WMoO6 [Pmm2, orthorhombic] by GGA-PBE (remark: doubtful: the gap is so narrow that the bands may be inverted) -> effective mass of electrons 0.23 mₑ
VPtTe4 [P2/m, monoclinic], (100) biaxial strain, ε = -1.5% by PBE+D3(BJ) -> calculated band gap Eg 0.00 eV
YNbO4 [P-4m2, tetragonal] by GGA-PBE (remark: doubtful) -> effective mass of electrons 0.64 mₑ
Pb2ZrTiO6 [Amm2, orthorhombic], (001) biaxial strain, ε = -0.75% by PBE+U -> effective mass of electrons 0.33 mₑ
Be3ZnO4 [Amm2, orthorhombic] by r²SCAN -> hole eff. mass (directional harmonic avg.) 1.387 mₑ
orthorhombic perovskite BaPbO3, C2/m symmetry prior to optimization by GGA-PBEsol -> formation enthalpy -1.79 eV/atom
Na2CaOF2 [P4/mmm], +1% biaxial strain in the (001) plane, other dimensions held by GGA-PBE -> strain energy Es 1.058 meV atom⁻¹, mean in-plane normal stress in the tension-positive convention 0.941 GPa
AuPb4 [Ccce, orthorhombic] by GGA-PBEsol -> density of states N(E) averaged over approximately EF ± 0.2 eV 0.504 states/eV per atom